Calculated properties

Ge3SiO8 (P3221)
functional: r²SCAN
bulk modulus B_0: 43 GPa

Ti₅HgPbB₈ (P3m1, No. 156)
functional: r²SCAN
remark: the magnetic order is undecided
net magnetization: 0.07 Bohr magnetons per atom

BiS (P-3m1, No. 164), neutral Bi vacancy (V(Bi))
functional: r²SCAN+rVV10
change in total supercell magnetisation on introducing a vacancy: 0.00 μB

Co₂NbGa (Fm-3m, No. 225), (211) surface plane
functional: r²SCAN
surface energy per unit area: 2.72 J/m2

Sr₅Te₂S₃ (R-3m, No. 166), compare: mixture
functional: RPBE against the same mixture relaxed again
RPBE formation energy with respect to the mixture of competing phases: 38 meV/atom

HfZrC (P3m1)
functional: r²SCAN
ρ: 9.20 g/cm^3
cohesive energy: 7.26 eV/atom
N(E_F): 0.526 per eV per atom

pyrochlore Sc₂Si₂O₇ (Fd-3m, No. 227)
functional: HSE
calculated minimum vertical gap between the valence and conduction bands: 5.75 eV

P₁₅S₂ (P1, No. 1)
functional: HSE
calculated minimum vertical gap between the valence and conduction bands: 0.82 eV

Ni₂CuAl (P4/mmm, No. 123)
functional: r²SCAN
atomic volume: 11.2 Å³/atom

LaNiRu (Imma, No. 74)
functional: GGA-PBEsol
net magnetization: 0.00 Bohr magnetons per atom

CaGdLuO₄ (Pnma, No. 62)
functional: r²SCAN
atomic volume: 13.5 Å³/atom

Al₃VO₆ (R3, No. 146)
functional: r²SCAN
bulk modulus B_0: 247 GPa